r²SCAN gives trigonal Li₃LaBi₂ (P-3m1) a minimum Li–Bi interatomic distance of 2.84 Å, a smallest lithium–lithium separation d_min of 2.94 Å and a minimum La–Bi interatomic distance of 3.36 Å.

r2SCAN+rVV10 gives BaPd2Sb (Pmmn) an ε1 at 633 nm of 5.1 and a dielectric loss factor ε″ at 633 nm wavelength of 12.

r²SCAN gives orthorhombic TlV₂SbO₈ (Pnma) a V/N of 15 Å^3/atom.

r²SCAN predicts that tetragonal NiPd₃Cu₄ (P4/mmm) has a mean Bader atomic volume of nickel of 11.2 Å3, a mean Bader atomic volume of palladium of 15.5 Å3 and a mean Bader atomic volume of copper of 10.9 Å3.

r²SCAN gives monoclinic Na₂TlInS₄ (P2/m) a theoretical smallest direct gap of 1.14 eV and a theoretical electronic band gap Eg with SOC included of 1.04 eV.

r2SCAN+rVV10 predicts that SrLaO2I (Cmcm) has a compression modulus of 40 GPa.

r2SCAN+SOC gives YNi4Cd (F-43m) a m_orb(Ni) for M ∥ a of 0.015 μB.

r2SCAN+rVV10 predicts that orthorhombic PrFe(CN)₆·4H₂O (Cmcm) has a net non-4f magnetic moment of 0.00 μB per formula unit.

r²SCAN gives tetragonal Hf₂ZrGeO₈ (I-42m) a mean Bader atomic volume of hafnium of 9.9 Å3, a mean Bader atomic volume of zirconium of 9.7 Å3, a mean Bader atomic volume of germanium of 6.8 Å3 and a mean Bader atomic volume of oxygen of 11.8 Å3.

r²SCAN gives tetragonal SrLa₂Ag₃ (P4/mmm) a 4d-projected local density of states at the Fermi level per eV per strontium atom of 0.62, a 5d-projected local density of states at the Fermi level per eV per lanthanum atom of 1.21, a 4f-projected local density of states at the Fermi level per eV per lanthanum atom of 0.13 and a 4d-projected local density of states at the Fermi level per eV per silver atom of 0.066.

r2SCAN+rVV10 gives triclinic C₁₁H₁₈O₄ (P-1) an energy above the ground-state hull of 125 meV per atom, a cohesive energy Ec of 4.55 eV atom⁻¹ and a mass density of 1.35 g/cm^3.

r²SCAN predicts that tetragonal BaCa₂LaCu (P4/mmm) has a minimum La–Cu interatomic distance of 2.81 Å, a minimum Ca–Cu interatomic distance of 2.97 Å and a minimum Ba–Ca interatomic distance of 4.09 Å.